Simulation summary

When Au3Sn2Bi [P21/m] is calculated with DFT-r2SCAN, the a-axis lattice constant is 7.374 Å, the lattice constant b is 4.205 Å, the c is 9.593 Å, the volumetric mass density is 12.00 g/cc, the average nearest-neighbour interatomic distance is 2.829 Å and the conventional unit-cell parameter β is 105.2 deg.
When Cu_Ag in AgCsF₃ [C2/m] (1 in every 6 substituted) is calculated with DFT-PBEsol, the a-axis lattice constant is 8.947 Å, the lattice constant b is 8.800 Å, the c is 4.302 Å, the ⟨dNN⟩ (dopant site, 6-fold coordination) is 2.030 Å and the relative variation of the volume per atom is -1.949 %.